| Compound | System | Theory | Remark | Mean F-Ti ICOHP for added fluorine bonded to 1 Ti [eV] | Mean ICOBI per F–Ti bond, added F with 1 Ti neighbors |
|---|---|---|---|---|---|
| originally adsorbate-free (001) facet of anatase TiO$_2$ after an uptake of 1.6 HF per nm² | 1.28 nm² slab cell | r2SCAN+rVV10 | a rebuilt layer, which a real surface needn't reach; from a provisional projection; the starting surface has a lower form | -5.39 | 0.75 |